First-principles data

compound & space group & case & method & remark & result \\
\hline
amorphous InGaZnO4 with 6.9 OH per nm² & - & loss peak (mostly the antisymmetric deformation of CH3 bonded to N; the lower in wavenumber of 2 such) in the infrared difference spectrum (after less before, reacting groups only, field normal to the surface, 20 cm-1 line width) of the step O-H* + O-SiMe2(NMe2)* → (O)2SiMe2* + HNMe2 (earlier: SiMe2(NMe2)2 binds at O-H and loses NMe2 as HNMe2), 1.2 nm² cell & r2SCAN+rVV10 & such values missed their lab check in r2SCAN+rVV10; one small patch, and a learned potential made the glass; the product may have lower forms & harmonic vibrational frequency 1477 cm^-1 \\
4H-SiC & - & P$_\text{Si}$–Cl$_\text{C}$, 4H polytype, charge +2, Cs symmetry, local vibrational mode: the 2nd highest of 3, mostly of atoms other than the defect's P, in a phonon gap & PBEsol at r2SCAN's lattice & its lab check passed, but had no case like this & harmonic frequency 668 cm^-1 \\
β-Si$_{3}$N$_{4}$(0001) with 6.0 OH/nm² and 6.0 NH/nm² & - & band of the antisymmetric C-H stretch of CH3 bonded to N (the lower in wavenumber of 2 such; 9 modes per cell) at the reacting site after the step O-H* + Hf(NMe2)4 → O-Hf(NMe2)3* + HNMe2, slab model with a cell area of 1.5 nm² & r2SCAN+rVV10 & such values missed their lab check in r2SCAN+rVV10; the product may have lower forms & intensity-weighted average harmonic wavenumber 3010 cm^-1; anharmonic wavenumber ν̃_anh (Morse approximation) 2879 cm^-1; harmonic wavenumber with deuterium substituted for hydrogen 2229 cm^-1 \\
bare TiN(100) & - & band of the rock of CH3 bonded to Si (the highest in wavenumber of 3 such; 3 modes per cell) at the reacting site after the step SiMe3Cl → SiMe3* + Cl*, 1.2 nm² cell & rev-vdW-DF2 & such values missed their lab check in r2SCAN+rVV10; the product may have lower forms & intensity-weighted average harmonic wavenumber 823 cm^-1 \\
otherwise H-covered Si(001)-2×1 & - & gain peak (mostly the symmetric Si-H stretch of SiH3 bonded to Si) in the infrared difference spectrum (after less before, reacting groups only, field normal to the surface, 20 cm-1 line width) of the step SiH3CH3(g) → SiH3* + CH3* (at the two atoms of one dimer (bare Si and bare Si)), 2.4 nm² cell & r2SCAN+rVV10 & the product may have lower forms & harmonic vibrational frequency 2191 cm^-1 \\
wurtzite GaN & P63mc & B on Ga's site next to B on Ga's site, charge +1, C1 symmetry, local vibrational mode: the 11th highest of 13 found about its light atoms, in a phonon gap & DFT-r2SCAN & its lab check passed, but had no case like this; further local modes may be missing & harmonic frequency 421 cm^-1; harmonic vibrational wavenumber after ¹¹B → ¹⁰B substitution at both B sites of the defect 425 cm^-1 \\
α-cristobalite SiO$_{2}$(101) with a single-silanol density of 4.9 nm⁻² & - & loss peak (mostly the O-H stretch of weakly hydrogen-bonded OH bonded to Si; the lower in wavenumber of 2 such) in the infrared difference spectrum (after less before, reacting groups only, field normal to the surface, 20 cm-1 line width) of the step O-H* + Si(nPr)Cl3 → O-Si(nPr)Cl2* + HCl, slab model with a cell area of 1.6 nm² & r2SCAN+rVV10 & such values missed their lab check in r2SCAN+rVV10; the product may have lower forms & harmonic vibrational frequency 3697 cm^-1 \\
hydroxylated hexagonal La2O3(0001), with 10.0 OH per nm² & - & band of the bend of OH bonded to three La (mixed with the bend of OH bonded to two La; the 2nd highest in wavenumber of 3 such; 2 modes per cell) at the reacting site before the step O-H* + MoO2Cl2 → O-MoO2Cl* + HCl, 1.2 nm² cell & r2SCAN+rVV10 & such values missed their lab check in r2SCAN+rVV10; one of several forms of this termination & intensity-weighted average harmonic wavenumber 646 cm^-1; harmonic wavenumber with deuterium substituted for hydrogen 481 cm^-1 \\
hydroxylated monoclinic HfO2(-111), with 2.3 terminal OH and 2.3 bridging OH per nm² & - & gain peak (mostly the symmetric C-H stretch of CH3 bonded to In; the higher in wavenumber of 2 such) in the infrared difference spectrum (after less before, reacting groups only, field normal to the surface, 20 cm-1 line width) of the step O-H* + InMe3 → O-InMe2* + CH4, 1.3 nm² cell & r2SCAN+rVV10 & such values missed their lab check in r2SCAN+rVV10; noisy force constants; the product may have lower forms & harmonic vibrational frequency 3026 cm^-1 \\
pristine Ru(0001) slab & - & band of the C-C stretch of CH bonded to two C and Ru (mixed with the bend of CH bonded to two C and Ru; the highest in wavenumber of 4 such; one mode per cell) at the reacting site after the step C5H5* → C5H4* + H* (earlier: Cp is adsorbed alone), slab model with a cell area of 1.0 nm² & DFT-PBEsol & such values missed their lab check in r2SCAN+rVV10; the product may have lower forms & harmonic vibrational frequency 1341 cm^-1 \\
α-quartz GeO$_{2}$ & - & point defect B$_\text{Ge}$, charge -1, C2 symmetry, local vibrational mode: the highest of 4, in a phonon gap & HSE06 at r2SCAN's lattice & its lab check passed, but had no case like this & harmonic frequency 818 cm^-1 \\
pristine Mo(110) slab & - & band of the symmetric Si-C stretch of CH3 bonded to Mo and Si (one mode per cell) at the reacting site before the step Cl* + SiMe3* → SiMe3Cl (earlier: SiMe3Cl dissociates at its bond to Cl), slab model with a cell area of 1.1 nm² & rev-vdW-DF2 & such values missed their lab check in r2SCAN+rVV10 & harmonic vibrational frequency 574 cm^-1 \\
amorphous Al2O3 with 7.2 OH per nm² & - & band of the O-H stretch of hydrogen-bonded OH bonded to two Al (the higher in wavenumber of 2 such; one mode per cell) at the reacting site before the step O-H* + HfCl4 → O-HfCl3* + HCl, 1.1 nm² cell & rev-vdW-DF2 & such values missed their lab check in r2SCAN+rVV10; one small patch, and a learned potential made the glass; other bonds also changed, which the equation doesn't show & harmonic vibrational frequency 3392 cm^-1 \\
clean AlN(10$\bar{1}$0) & - & band of the symmetric Si-C stretch of CH3 bonded to Si (mixed with the antisymmetric Al-N stretch of N bonded to three Al and Si; the lower in wavenumber of 2 such; one mode per cell) at the reacting site after the step SiMe3(NMe2) → SiMe3* + NMe2*, slab model with a cell area of 0.9 nm² & rev-vdW-DF2 & the product may have lower forms & harmonic vibrational frequency 627 cm^-1 \\
bare Cu(111) & - & band of the symmetric Cu-O stretch of O bonded to three Cu (one mode per cell) at the reacting site after the step MoO2Cl2 → MoOCl2* + O*, 0.9 nm² cell & r2SCAN+rVV10 & such values missed their lab check in r2SCAN+rVV10; the product may have lower forms & harmonic vibrational frequency 515 cm^-1 \\
bare Rh(111) & - & band of the umbrella of CH3 bonded to two Rh (one mode per cell) at the reacting site after the step OMe* → O* + CH3* (earlier: OMe is adsorbed alone), 1.0 nm² cell & DFT-PBEsol & such values missed their lab check in r2SCAN+rVV10; the product may have lower forms & harmonic vibrational frequency 1246 cm^-1 \\
zinc-blende GaAs & F-43m & S on As's site next to interstitial H, charge 0, C3v symmetry, local vibrational mode: the highest of 4, mainly a stretch of Ga-H & RPBE at r2SCAN's lattice & - & harmonic vibrational frequency (64-site supercell, single k-point) 1617 cm^-1 \\
CdTe & - & H$_\text{i}$–Vac$_\text{Te}$, charge +1, C2v symmetry, local vibrational mode: the 3rd highest of 3, a bend or wag of H across its bonds to Cd and Cd & PBEsol at r2SCAN's lattice & - & harmonic vibrational frequency (64-site supercell, single k-point) 499 cm^-1 \\
CuAu-type In$_{0.5}$Ga$_{0.5}$As & - & point defect Si$_\text{Ga}$, In and Ga in alternate (001) planes (the real alloy is mostly random), charge +1, D2d symmetry, local vibrational mode: the highest of 2, 2-fold degenerate & HSE06 at r2SCAN's lattice & - & harmonic vibrational frequency (64-site supercell, single k-point) 367 cm^-1 \\
cubic Y$_{2}$O$_{3}$ & Ia$\bar{3}$, No. 206 & H$_\text{i}$–H$_\text{i}$, charge 0, C1 symmetry, local vibrational mode: the highest of 6, mainly a stretch of O-H & RPBE at r2SCAN's lattice & the structure may be metastable in r2SCAN & harmonic frequency 3317 cm^-1 \\
zircon-type HfSiO$_{4}$ & - & Ti$_\text{Hf}$–P$_\text{Si}$, charge 0, C2v symmetry, local vibrational mode: the 2nd highest of 2 & DFT-r2SCAN & its lab check passed, but had no case like this; may lie within the host's longitudinal optical band & harmonic frequency 1134 cm^-1 \\
Ge(001)-2×1 surface without adsorbates & - & gain peak (mostly the Ge-H stretch of GeH bonded to three Ge) in the infrared difference spectrum (after less before, reacting groups only, field normal to the surface, 20 cm-1 line width) of the step PH3(g) → PH2* + H* (at the two atoms of one dimer (bare Ge and bare Ge)), slab model with a cell area of 2.6 nm² & r2SCAN+rVV10 & the product may have lower forms & harmonic vibrational frequency 2054 cm^-1 \\
wurtzite BeO & - & B$_\text{Be}$–B$_\text{Be}$, charge -2, C1 symmetry, local vibrational mode: the highest of 2, shared by the defect's B and B & RPBE at r2SCAN's lattice & its lab check passed, but had no case like this & harmonic frequency 1395 cm^-1 \\
ordered Hf$_{0.5}$Zr$_{0.5}$O$_{2}$ & Pc, No. 7 & La$_\text{Hf}$–C$_\text{O}$, polar orthorhombic phase, Hf and Zr in alternate (001) planes, charge +1, at a 4-fold site of O, C1 symmetry, local vibrational mode: the only one & HSE06 at r2SCAN's lattice & its lab check passed, but had no case like this & harmonic frequency 922 cm^-1 \\
GaP & - & O$_\text{P}$–N$_\text{P}$, charge 0, Cs symmetry, local vibrational mode: the 2nd highest of 5 & HSE06 at r2SCAN's lattice & - & harmonic vibrational frequency (64-site supercell, single k-point) 491 cm^-1 \\